Computed values

* bare Cu(111), ordered monolayer of the alcohol C12H26O (R-OH → RO* + ½ H2, R = dodecyl): optB88-vdW on rev-vdW-DF2 geometries (remark: this kind of calculation missed its lab check) grafting density σ with minimum energy per molecule (σ = 3.64, 4.55 or 5.21) 4.55 molecules/nm²
* bare m-HfO<sub>2</sub>(-111) surface, ordered monolayer of the thiol C6H5F9S (R-SH → RS* + H*, R = 1H,1H,2H,2H-perfluorohexyl, H* on a surface anion): optB88-vdW on rev-vdW-DF2 geometries (remark: this kind of calculation missed its lab check; at one density or more, protons moved, so the layer isn't quite the equation's product) molecular surface concentration (2.29 or 3.44, whichever has the lower energy per molecule) 2.29 molecules/nm²